Computed values

At the SevenNet-l3i5 (machine-learned potential) level, Rh2NiAl4 [R-3m] shows a bulk modulus K of 151 GPa. According to MACE-MPA-0 (machine-learned potential), Sc<sub>2</sub>Te<sub>3</sub> [R-3, rhombohedral] has a bulk modulus K of 35 GPa. According to PBEsol, Sc<sub>4</sub>CoSb [C2/c, monoclinic] has a bulk modulus K of 66 GPa. According to PET-OMat-S+D3(BJ) (machine-learned potential), Mg<sub>4</sub>Ti<sub>2</sub>SiGeN<sub>8</sub> [Pm, monoclinic] has a bulk modulus K of 154 GPa. At the LDA level, Fe<sub>12</sub>CoNi<sub>3</sub> [Pm-3m, cubic] shows a bulk modulus K of 215 GPa. According to PBEsol, Ti<sub>3</sub>NbAl<sub>6</sub>Pt<sub>6</sub> [Pmm2, orthorhombic] has a bulk modulus K of 172 GPa. At the PBEsol level, KLiTlSb [R3m, rhombohedral] shows a bulk modulus K of 18 GPa. At the PBEsol level, Zr<sub>3</sub>TiPt<sub>4</sub>Pd<sub>8</sub> [I4/mmm, tetragonal] shows a bulk modulus K of 217 GPa.